Calculations on Sn$_3$Hf$_5$H$_8$ (space group P-3m1) with DFT (r2SCAN) yield an energy of formation of -0.4 eV/atom.
With r2SCAN+rVV10, we obtain for Ba$_2$SrO$_6$ (space group Immm) a net moment of 0.0 μB/atom.